Simulation summary

We ran binary-encounter-Bethe (BEB) theory on Hartree-Fock orbitals with an ωB97M-V threshold on gaseous MoF2Cl (name: chlorodifluoromolybdenum) (remark: not checked against measurements; Hartree-Fock's electronic state may differ from DFT's) and found that its maximum total electron ionization cross section σ_max is 8.69 Å² and its electron kinetic energy at the ionisation cross-section peak (E_peak) is 92 eV.
When gaseous ZrF4 (name: zirconium tetrafluoride) is calculated with binary-encounter-Bethe (BEB) theory on Hartree-Fock orbitals with an ωB97M-V threshold (remark: not checked against measurements; Hartree-Fock's electronic state may differ from DFT's), the maximum total electron ionization cross section σ_max is 7.57 Å² and the electron kinetic energy at the ionisation cross-section peak (E_peak) is 118 eV.
When gaseous SiClBr2I (name: dibromochloroiodosilane) is calculated with binary-encounter-Bethe (BEB) theory on Hartree-Fock orbitals with an ωB97M-V threshold (remark: not checked against measurements), the maximum total electron ionization cross section σ_max is 18.1 Å² and the electron kinetic energy at the ionisation cross-section peak (E_peak) is 62 eV.
We ran binary-encounter-Bethe (BEB) theory on Hartree-Fock orbitals with an ωB97M-V threshold on gaseous AsOBr (name: bromooxoarsenic) (remark: not checked against measurements) and found that its maximum total electron ionization cross section σ_max is 8.36 Å² and its electron kinetic energy at the ionisation cross-section peak (E_peak) is 70 eV.
When gaseous Zr(NCO)4 (name: tetrakis(isocyanato)zirconium) is calculated with binary-encounter-Bethe (BEB) theory on Hartree-Fock orbitals with an ωB97M-V threshold (remark: not checked against measurements; Hartree-Fock's electronic state may differ from DFT's), the maximum total electron ionization cross section σ_max is 18.9 Å² and the electron kinetic energy at the ionisation cross-section peak (E_peak) is 96 eV.
We ran binary-encounter-Bethe (BEB) theory on Hartree-Fock orbitals with an ωB97M-V threshold on gaseous CHF2CN (name: difluoroacetonitrile) and found that its maximum total electron ionization cross section σ_max is 6.35 Å².
We ran binary-encounter-Bethe (BEB) theory on Hartree-Fock orbitals with an ωB97M-V threshold on gaseous WFCl5 (name: pentachlorofluorotungsten) (remark: not checked against measurements; Hartree-Fock's electronic state may differ from DFT's) and found that its maximum total electron ionization cross section σ_max is 18.6 Å² and its electron kinetic energy at the ionisation cross-section peak (E_peak) is 78 eV.
We ran binary-encounter-Bethe (BEB) theory on Hartree-Fock orbitals with an ωB97M-V threshold on gaseous MeOCH2CH2OMe (name: 1,2-dimethoxyethane) and found that its maximum total electron ionization cross section σ_max is 13.8 Å².